- BaCu3SbO5 (P4/nmm): r2SCAN E$_{form}$ -1.16 eV/atom
- SnNiTe$_{3}$ (P3): r2SCAN+rVV10 ρ$_{calc}$ 6.83 g/cm3, signed distance to the hull of all other phases (positive above) 31 meV/atom, E$_{coh}$ 3.41 eV/atom, DOS at E$_{F}$ 0.42 per eV per atom
- HTB-FeF3 (Cmcm): r2SCAN+U E(trial's own order) − E(lowest order found, collinear or not) 7.5 meV per magnetic atom, energy lowering due to spin noncollinearity with the structure frozen 7.8 meV per magnetic atom, angle between the nearest non-collinear spins 118 °, energy lowering from the most stable collinear to a non-collinear spin structure 7.5 meV per magnetic atom, noncoplanar stabilization energy relative to the most stable coplanar or collinear spin configuration 0.0 meV per magnetic atom, energy gain of the most stable spin configuration, collinear or otherwise, over ferromagnetic alignment 116 meV per magnetic atom
- ordered MnGe$_{0.25}$Si$_{0.75}$ (R3): r2SCAN theoretical E$_{g}$ 0.00 eV
- CoPt4Al3 (I4/mmm): r2SCAN E$_{form}$ -0.83 eV/atom
- Ir$_{2}$YO$_{6}$ (P-31m): r2SCAN total magnetic moment per atom 0.00 μB/atom
- Co$_{2}$Bi$_{2}$O$_{5}$ (Pccn): r2SCAN+U+rVV10 maximum atomic magnetic moment μ$_{max}$ 2.45 Bohr magnetons, volume magnetization μ$_{0M}$ 0.00 T, energetic preference for ferromagnetism over the lowest-lying alternative ordering -36 meV per magnetic atom
- Zr$_{3}$CO$_{4}$ (R-3m): r2SCAN+rVV10 ρ$_{calc}$ 6.28 g/cm3, signed distance to the hull of all other phases (positive above) 115 meV/atom, E$_{coh}$ 7.63 eV/atom
- Na$_{3}$K$_{2}$SiP$_{3}$ (P2$_{1}$/c), (101) surface: r2SCAN surface energy per unit area 0.33 J m-2
- BaHg$_{2}$As$_{2}$O$_{8}$ (P2$_{1}$/c): HSE06 theoretical E$_{g}$ 3.21 eV
- Cu$_{3}$Bi$_{2}$Cs$_{3}$S$_{6}$ (P2/c): r2SCAN E$_{form}$ -0.71 eV/atom
- Ga$_{2}$CuSi$_{2}$ (R-3m): r2SCAN total magnetic moment per atom 0.00 μB/atom